DFT results

PBEsol run on Mg3Ag12Hg3Ga2 (space group R32), wavelength: 633, thickness: 10 finished: minimum plasma energy over polarizations = 3.81 eV, second-largest principal plasma energy ħω_p as a fraction of the largest = 0.92, R at 633 nm = 80 %, Q_LSP (−ε′/ε″) at 633 nm = 1.26, L* = 92, a* (+ red, − green) = -1